First-principles data

At the r2SCAN level, interstitial C at the Σ5 (310)[001] symmetric tilt grain boundary in bcc Mo (one C atom per 0.31 nm² of boundary, pulled along its normal at 0 K with the lateral lattice held, 52-site bicrystal 5.2 Å across at its narrowest with boundaries 13 Å apart) shows a mean in-plane stress at the peak normal stress, tension positive of 18.3 GPa and a τ on the boundary plane at the highest normal stress of 0.0 GPa. At the r2SCAN level, a perfect crystal of C11b WSi2 (pulled normal to (112) at 0 K with the lateral lattice held and no shear, in its smallest cell, which allows no slip) shows a mean in-plane stress at the peak normal stress, tension positive of 10.1 GPa.